Calculated properties

platinum (Fm-3m), substrate-free layer, 0.68 nm thick, parallel to the (111) plane, 3 atomic layers thick, top surface covered by an ordered nitrogen overlayer at 7.5 atoms nm⁻², T = 300 K, current ∥ [10-1] / RPBE on rescaled PBEsol geometries (remark: not checked against measurements) / ballistic conductance normalised to width 7.97 G₀/nm / ballistic conductance per unit area 0.893 ×10¹⁵ S/m² / ballistic G/A as a fraction of the bulk value 0.444 / relative conductivity σ/σ_bulk (constant-τ approximation, same τ for both) 0.276 / ballistic conductance relative to the clean film along the same crystal direction 0.494
amorphous indium zinc oxide with an atomic In:Zn ratio of 1:3, In atom (bonded to 5 O; 3.69 Å from the defect) (the lower in coupling of 2 such) at an O vacancy with one H 3.9 Å away (charge -1; as H on metal; the missing O was bonded to 1 In and 3 Zn; the metals nearest to the vacant site are Zn at 1.5 Å, Zn at 1.7 Å, Zn at 1.8 Å, Zn at 2.6 Å and Zn at 2.9 Å) / LAK on r²SCAN geometries (remark: such values missed their lab check, which had only other elements; a learned potential made the glass; metals trap two of the electrons, and in HSE06 such forms are almost never as stable as charge +1) / ¹¹⁵In nuclear quadrupole coupling constant (C_Q) -287 MHz
B1 magnesium oxide, Ga–Ti complex (Ga(Mg)–Ti(Mg)), charge 0, spin 1/2, about C2v symmetry, nucleus: Mg with 6 O at 2.01 to 2.12 Å, 5.0 Å from the atom with the most spin, mean of 2 alike / PBEsol on HSE06 geometries (remark: this charge is never the stable one; the isotropic part lacks core polarization) / isotropic HFCC of magnesium-25 0.62 MHz / anisotropic ²⁵Mg hyperfine coupling constant b (A∥ = a + 2b) -0.04 MHz
amorphous indium zinc oxide with an atomic In:Zn ratio of 1:2, O atom (bonded to 4 Zn; 2.85 Å from the defect) at two interstitial H from a split H2 (charge 0; as one H on metal and a hydroxyl; the metals nearest to either H are Zn at 1.6 Å, Zn at 2.4 Å, Zn at 2.4 Å, Zn at 2.5 Å and In at 2.6 Å) / HSE06 on r²SCAN geometries (remark: such values missed their lab check; a learned potential made the glass) / ¹⁷O quadrupolar coupling constant C_Q -2.70 MHz
bare Cu(111), surface Cu atom (bonded to 9 Cu, and to C and W of the adsorbate; 0.2 Å above the adsorbate-free surface's top heavy atom; one of 2 alike) beside the adsorbed product of the step W(CO)5* → W(CO)4* + CO* (earlier: W(CO)6 dissociates at its bond to CO), coverage 1.14 per nm² / r²SCAN ΔSCF on r²SCAN+rVV10 geometries (remark: its lab check passed, but had no case like this; the product may have lower forms) / Cu 2p3/2 BE (vs. E_F, one-point calibration to experiment) 932.60 eV / copper 2p3/2 core-electron binding energy shift (ΔCEBE) from the same level in the substrate -0.20 eV / initial-state part of BE(Cu 2p3/2) − BE(substrate Cu 2p3/2) -0.24 eV / final-state relaxation term in BE(Cu 2p3/2) − BE(substrate Cu 2p3/2) 0.04 eV
excess Ir atom in non-crystalline ZrO2, q = -1, ensemble mean over amorphous models, lowest-energy site in each / r²SCAN (remark: this method missed its lab check; a learned potential made the glass) / NN distance around Ir 2.02 Å
Ga vacancy near the interface of coherently strained Al0.5Ga0.5N on GaN(0001), 6.2 Å into GaN from interface 1, Ga-face GaN (0001) / Al0.5Ga0.5N, 4-fold N coordination / HISS (remark: one site in one model; the defect moves or rebonds away from this site; the same calculation in HSE06 missed its lab check) / +4/+3 trap level above the GaN valence band edge 0.55 eV / +3/0 trap level above the GaN valence band edge 0.99 eV
product complex of the gas-phase reaction CoCp2 + C6H5OH → Co(OC6H5)Cp + CpH, doublet; second reactant: a molecular model of a phenolic hydroxyl; surface modeled: an oxidised carbon mask, or a resist / PBE0-D3(BJ)//ωB97X-D3(BJ) (remark: not checked against measurements) / enthalpy minus the summed enthalpies of the isolated reactants, all at 298 K 28.7 kJ mol⁻¹